First-principles data

- orthorhombic ZnDyKO₃ (010) (space group Cmcm, no. 63): DFT-r2SCAN (remark: 4f levels left out) ionization potential 3.78 eV
- columbite-type Nb₂CdO₆ (010): DFT-r2SCAN ionization potential 7.66 eV